DFT results

[r²SCAN] Y-Co-Cu compound Y4CoCu3 in Pmm2, #25 (remark: the magnetic order is undecided): highest magnetic moment on any atom = 1.34 μB, magnetic polarization J = 0.04 T, Fermi-level spin polarization magnitude = 18 %, energy change from FM to the most stable non-FM ordering = 1 meV per magnetic atom
[r²SCAN] Ag6SiO4(SO4) in I41/amd, #141: shear modulus = 23 GPa, Young's modulus = 64 GPa
[HSE] orthorhombic Cd2SnO4: formation energy = -1.35 eV per atom
[HSE] beta-NaFeO2-type CdGeN2: calculated minimum direct energy gap = 2.26 eV